DFT results

[r2SCAN meta-GGA] tetragonal ZrNi2Pd (P4/mmm, #123): ρλ along the worst axis = 66.9 ×10⁻¹⁶ Ω m²
[r2SCAN meta-GGA] La2AgAu3Sn4 (P-4m2): ρλ along the worst axis = 29.8 ×10⁻¹⁶ Ω m²
[r2SCAN meta-GGA] monoclinic Zr3Cu2Al4 (C2/m, #12): ρλ along the worst axis = 25.3 ×10⁻¹⁶ Ω m²
[r2SCAN meta-GGA] tetragonal ScCo4Si2 (P4_2/mnm, #136): ρλ along the worst axis = 20.2 ×10⁻¹⁶ Ω m², transport spin polarisation = 59 %
[r2SCAN meta-GGA] hexagonal Li3Zn2Sn4 (P6_3/mmc, #194): ρλ along the worst axis = 49.4 ×10⁻¹⁶ Ω m²
[r2SCAN meta-GGA] Sc6Zn5 (Immm): ρλ along the worst axis = 18.0 ×10⁻¹⁶ Ω m²
[r2SCAN meta-GGA] Ti5VAu2 (P-4m2): ρλ along the worst axis = 35.9 ×10⁻¹⁶ Ω m²
[r2SCAN meta-GGA] monoclinic Ti4Rh3Pt2 (C2/m, #12): ρλ along the worst axis = 33.1 ×10⁻¹⁶ Ω m²